Calculated properties

Compound	Space group	Theory	Result
AgPSe4	No. 2	r2SCAN+rVV10	average volume per atom 28.4 Å^3/atom
C2LaMn2	No. 139	r²SCAN	La 5d projected DOS at the Fermi level (states/eV per La atom) 0.53; La 4f projected DOS at the Fermi level (states/eV per La atom) 0.11; Mn 3d projected DOS at the Fermi level (states/eV per Mn atom) 0.66; C 2p projected DOS at the Fermi level (states/eV per C atom) 0.13
Ba2Ge4NiZn3	No. 115	r²SCAN	Ni–Ge nearest-neighbor distance 2.53 Å; Zn–Ge nearest-neighbor distance 2.53 Å; Ba–Ni nearest-neighbor distance 3.40 Å
Cm3Si2S8I	No. 15	r²SCAN	number of electrons in occupied 6d states per curium atom 1.8; number of electrons in occupied 5f states per curium atom 7.1; centroid of the occupied Cm 5f PDOS (VBM set to zero) -2.67 eV; number of electrons in occupied 3p states per Si atom 2.2; number of electrons in occupied 3p states per S atom 4.6; VBM-referenced center of mass of the occupied S 3p partial DOS -2.34 eV